DFT results

According to DFT (PBE), rhombohedral HgSbS2 (R-3m) (lattice fixed to that of AuSbS2) has a density of states within about 0.2 eV of the Fermi level of 0.436 states/eV per atom and a mean Fermi velocity of 6.940 10⁵ m/s.

According to r2SCAN+rVV10, antiperovskite ZnCNi3 has a density of states within about 0.2 eV of the Fermi level of 0.807 states/eV per atom.

At the r2SCAN meta-GGA level, hexagonal Sc2TlP3 (P-6m2) shows a density of states within about 0.2 eV of the Fermi level of 0.273 states/eV per atom.

At the revPBE level, monoclinic Te (C2/m) (remark: doubtful) shows a density of states within about 0.2 eV of the Fermi level of 0.264 states/eV per atom.

According to DFT (PBEsol), rhombohedral IrAgCd4Al2 (R3m) (at 15 GPa) has a density of states within about 0.2 eV of the Fermi level of 0.257 states/eV per atom.

According to optB88-vdW, cubic OsSi (Pm-3m) ([110], [001] shear strain component = +4.5%) (remark: doubtful) has a density of states within about 0.2 eV of the Fermi level of 0.134 states/eV per atom and an energy relative to the unstrained cell of 6.606 meV/atom.

According to DFT (PBE), AlB2-type NbB2 (P6/mmm) has a density of states within about 0.2 eV of the Fermi level of 0.345 states/eV per atom, a mean Fermi velocity of 8.115 10⁵ m/s, a shear modulus (Hill average) of 205.8 GPa, a Young's modulus (Hill average) of 498.6 GPa, an elastic constant C11 of 592.5 GPa and an elastic constant C12 of 120.0 GPa. In the lab, it shows a Young's modulus of 630 GPa.

At the DFT (PBE) level, trigonal CrTiMoN3 (P3m1) shows a density of states within about 0.2 eV of the Fermi level of 0.460 states/eV per atom, a spin polarisation near the Fermi level of -21.10 % and a largest spin moment on one atom of 2.334 μB.

According to RPBE, PtPdNi2Si4 (Pm) (-2.4% biaxial strain in the (010) plane) has a density of states within about 0.2 eV of the Fermi level of 0.332 states/eV per atom, an energy relative to the unstrained cell of 7.631 meV/atom and a mean in-plane stress, positive in tension of -3.359 GPa.

According to DFT-LDA, hexagonal Na2Hg2CSe (P-6m2) has a density of states within about 0.2 eV of the Fermi level of 0.275 states/eV per atom.

At the DFT-LDA level, rhombohedral ordered Ta0.25Nb0.75N (R-3m) shows a density of states within about 0.2 eV of the Fermi level of 0.433 states/eV per atom.

According to DFT (PBE), PtCoO2 delafossite (remark: doubtful) has a density of states within about 0.2 eV of the Fermi level of 0.207 states/eV per atom, a Drude plasma energy (along c) of 0.273 eV and a resistivity times mean free path, ρλ (along c) of 3303 10⁻¹⁶ Ω m².

According to PW91, orthorhombic NiSi (Pmmn) has a density of states within about 0.2 eV of the Fermi level of 0.291 states/eV per atom and a mean Fermi velocity of 5.726 10⁵ m/s.

At the r2SCAN meta-GGA level, tetragonal TaCu (P4/mmm) shows a density of states within about 0.2 eV of the Fermi level of 0.846 states/eV per atom, a mean Fermi velocity of 5.035 10⁵ m/s, a shear modulus (Hill average) of 56.11 GPa, a Young's modulus (Hill average) of 153.2 GPa, an elastic constant C11 of 246.2 GPa and an elastic constant C12 of 177.2 GPa.

At the DFT (PBEsol) level, cubic CeZrNi4 (F-43m) (uniaxial strain ε = +2% along [111]) shows a density of states within about 0.2 eV of the Fermi level of 1.502 states/eV per atom, an energy relative to the unstrained cell of 3.088 meV/atom and a uniaxial stress, positive in tension of 3.568 GPa.

At the DFT (PBE) level, MgCu2 (Fd-3m) shows a density of states within about 0.2 eV of the Fermi level of 0.410 states/eV per atom.

According to revTPSS, trigonal Hf2TaC3 (P-3m1) has a density of states within about 0.2 eV of the Fermi level of 0.227 states/eV per atom.

At the DFT-LDA level, tetragonal CuH2 (P42/mnm) shows a density of states within about 0.2 eV of the Fermi level of 0.152 states/eV per atom.

According to RPBE, MgCo3O4 (P3m1) has a density of states within about 0.2 eV of the Fermi level of 0.567 states/eV per atom, a spin polarisation near the Fermi level of -77.42 % and a largest spin moment on one atom of 2.580 μB.

At the DFT (PBEsol) level, WTeO6 (P4/mmm) (remark: doubtful) shows a density of states within about 0.2 eV of the Fermi level of 0.087 states/eV per atom.

According to DFT-LDA, TiMoN2 (P-3m1) (on the lattice of HfMoN2) (remark: doubtful) has a density of states within about 0.2 eV of the Fermi level of 0.300 states/eV per atom.

According to DFT-LDA, Ag3Cu2In (P-6m2) (+3% biaxial strain in the (0001) plane) has a density of states within about 0.2 eV of the Fermi level of 0.292 states/eV per atom.

At the DFT (PBEsol) level, a two-dimensional (2D) nanosheet of NbAsBr shows a density of states within about 0.2 eV of the Fermi level of 1.027 states/eV per atom.

At the vdW-DF level, tetragonal MnFeCo3Ni3 (P-4m2) (at 12 GPa) shows a density of states within about 0.2 eV of the Fermi level of 1.113 states/eV per atom, a spin polarisation near the Fermi level of 11.70 % and a largest spin moment on one atom of 2.532 μB.